rev-vdW-DF2//r2SCAN+rVV10 run on α-quartz SiO2(0001) with 9.7 geminal silanols per nm², etch step (*O)SiF3 + FNO(g) → *ONO + SiF4(g) (FNO breaking the last Si-O back bond; once the site has reacted with 1 HF), 1.44 nm² cell (remark: not checked against measurements; a better way to the gas may need less) finished: E_des of the gaseous product = 0.38 eV